First-principles data

Task: estimate the r²SCAN+rVV10 result for the etch step (*Si)2(*SiCl)SiCl + F(g) → (*Si)2SiClF + *SiCl• (F• breaking the Si-Si dimer bond) on silicon (100)-(2×1) with a single chlorine on each dimer atom (1.18 nm² cell).
Answer: reaction ZPE change, ΔZPE_rxn (product minus separated reactants) 0.06 eV